First-principles data

Compound	Functional	Remark	Distance to the nearest Ag atom at the step's foot [Å]	AIM atomic charge at the step's foot [e]	Magnitude of the Hirshfeld spin moment at the step's foot [μ_B]
a single Mo adatom at a close-packed step of Ag(100)	r2SCAN+rVV10	the adatom is metastable, as it's lower once it enters or rearranges the surface	2.85	0.42	4.28